Computed values

Q: What does optB88-vdW give for Ga₇InN₈ (Cmm2) (remark: doubtful: it includes the strain energy of another functional's geometry)?
A: The ΔH_f is -0.39 eV per atom.

Task: estimate the PBE+U result for Cr₂MnO₉Sr₃ (P6₃/mmc).
Answer: ΔH_f -2.55 eV per atom

Q: What does LDA give for BiO₆Pb₂Ta (Amm2) (remark: doubtful: it includes the strain energy of another functional's geometry)?
A: The ΔH_f is -1.97 eV per atom.

Q: What does AM05 give for Ag₆CSe (P-6m2)?
A: The ΔH_f is 0.68 eV per atom.